DFT results

[r²SCAN+U] LaMnHfO₅ (P2₁/c): theoretical direct band gap = 1.70 eV
[r2SCAN] PbZr₂O₂ (I4/mmm): net magnetization = 0.00 Bohr magnetons per atom
[r2SCAN] scheelite-type SrMoO₄ (I4₁/a): bulk modulus B = 73 GPa [experimental value: bulk modulus = 73 GPa]
[r2SCAN] Mg3B2N4 (Immm): theoretical bandgap = 2.14 eV
[PBEsol] MnFe₄N₅ (I4̄): volumetric mass density = 6.34 g/cm³, E_hull (compound itself excluded from the hull) = 2 meV atom⁻¹, DOS at EF = 0.79 per eV per atom
[r2SCAN] Zr3N (P6322), (20-21) surface: WF = 3.05 eV
[HSE06] Cd33Br64 (R-3): theoretical bandgap = 0.45 eV
[r2SCAN] Be₄NiO₅ (R3m) (remark: the magnetic order is undecided): net magnetization = 0.20 Bohr magnetons per atom